First-principles data

| formula | symmetry | case | functional | remark | result |
|---|---|---|---|---|---|
| dissociation of adsorbed SiCl3N(CH3)2 into SiCl2N(CH3)2* and Cl* on Si-terminated NbSi2(10-12) | - | - | rev-vdW-DF2 | this method missed its lab check | activation barrier from the adsorbed reactant 0.49 eV; energy of the transition state relative to the gas-phase reactant -0.22 eV |
| Mg2Rh | I4/mmm | - | RPBE + Boltzmann transport | the same calculation in r2SCAN missed its lab check | phonon-limited resistivity at 673 K (along a) 17.8 μΩ cm; phonon-limited resistivity at 673 K (along c) 12.9 μΩ cm; phonon-limited resistivity at 673 K (averaged over directions) 15.8 μΩ cm |
| Cu(111) (clean surface) | - | C atom (in C5CrO5; bonded to O and Cr, and to Cu of the surface; one of 4 alike) of reacted Cr(CO)6 (split into C5CrO5 (on Cu) and CO (on Cu)), θ = 1.14 nm⁻² | r2SCAN on r2SCAN+rVV10 geometries | other products may be lower | Bader charge of C (ground state) 0.81 e; Bader charge of C (with the core hole, counting its charge) 0.19 e; adsorbate's gain of Bader electrons with the core hole (which overstates the charge transfer) 0.88 |
| bare TiN(100) surface | - | ordered monolayer of the amine C8H19N (R-NH2 → RNH2*, R = octyl), molecules packed at 3.74 per nm², 1 to a cell | rev-vdW-DF2 | - | number of gauche bonds in the tails 0 per cell; mean number of bonds to the surface 1 per molecule; bond length from the molecule's N to the surface's Ti 2.32 Å |
| dissociation of adsorbed SiFI3 into adsorbed SiI3 and F on the Ni/Si-terminated NiSi(111) surface | - | - | r2SCAN+rVV10//rev-vdW-DF2 | the same calculation in rev-vdW-DF2 missed its lab check; the path may rise further; only an estimate, as no saddle converged; further bonds break past the saddle | activation barrier from the adsorbed reactant 0.35 eV; energy of the transition state relative to the gas-phase reactant -0.42 eV |
| the Al-rich antiphase boundary on (1 1 1) with displacement vector 1/2[1 -1 1] in CsCl-type RuAl | - | - | r2SCAN + Landauer transport | this method missed its lab check on pure metals' clean boundaries | specific resistance 1.35 fΩ m²; mean electron reflection probability 65.2 %; Landauer conductance per area 0.4834 ×10¹⁵ S/m² |
| dissociative ionization of gaseous GaOI into GaO + I⁺ + 2 e⁻ by electron impact | - | - | B2GP-PLYP-D3(BJ)//ωB97X-D3(BJ) | not checked against measurements | thermochemical threshold energy at 0 K 13.10 eV |
| gas-phase reaction BMeCl2 → BCl2 + Me | - | - | a collision-limit estimate on ωB97M(2)//PBE0-D3(BJ) | not checked against measurements | log10 of an upper bound on the high-pressure rate constant in s⁻¹ (200 °C) -31.3; log10 of an upper bound on the high-pressure rate constant in s⁻¹ (300 °C) -22.6; log10 of an upper bound on the high-pressure rate constant in s⁻¹ (400 °C) -16.5 |